Simulation summary

* Al(Me-amd)I2 adsorbed on Al-terminated Ni₂Al₃(101̄1), Me-amd: N,N'-dimethylacetamidinate: rev-vdW-DF2 (remark: an adsorbate has partly split; some starts fell apart, so it may be short-lived) shortest bond from adsorbate Al to surface Al 2.48 Å, shortest bond from adsorbate N to surface Al 2.03 Å, shortest bond from adsorbate C to surface Al 2.09 Å, shortest bond from adsorbate I to surface Al 2.77 Å, Al-N bond length within the adsorbate 1.97 Å, longest C-N bond length within the adsorbate 1.54 Å
* Al(CH3CH(CH2)CH3)2I adsorbed on Al/Cu-terminated θ-CuAl2(101): rev-vdW-DF2 (remark: some starts fell apart, so it may be short-lived) shortest bond from adsorbate Al to surface Al 2.67 Å, shortest bond from adsorbate Al to surface Cu 2.94 Å, shortest bond from adsorbate I to surface Al 2.76 Å, shortest bond from adsorbate I to surface Cu 2.95 Å, Al-C bond length within the adsorbate 1.99 Å, longest C-C bond length within the adsorbate 1.54 Å
* AlH(CH₃) adsorbate on NiAl(100), Al-terminated: rev-vdW-DF2 shortest bond from adsorbate Al to surface Al 2.71 Å, shortest bond from adsorbate H to surface Al 1.69 Å, Al-C bond length within the adsorbate 1.97 Å, C-H bond length within the adsorbate 1.10 Å, Al-H bond length within the adsorbate 1.80 Å
* Al(CH₃)₂/D0_23-ZrAl₃(110) (Al-terminated): rev-vdW-DF2 (remark: some starts fell apart, so it may be short-lived) shortest bond from adsorbate Al to surface Al 2.66 Å, shortest bond from adsorbate Al to surface Zr 2.79 Å, shortest bond from adsorbate C to surface Al 2.18 Å, longest Al-C bond length within the adsorbate 2.25 Å, C-H bond length within the adsorbate 1.10 Å
* Al(CH₃) adsorbate on Al-terminated Al₃Ta(110) bearing 9.3 C atoms nm⁻², cell cross-section 1.4 nm^2: rev-vdW-DF2 (remark: the surface itself rearranges; the layer rearranges into a lower form than its reference; the layer has a lower arrangement that the search missed; the search may have missed a lower arrangement of the layer; may include a further rebuilding of the surface) shortest bond from adsorbate Al to surface Al 2.94 Å, Al-C bond length within the adsorbate 1.97 Å, C-H bond length within the adsorbate 1.10 Å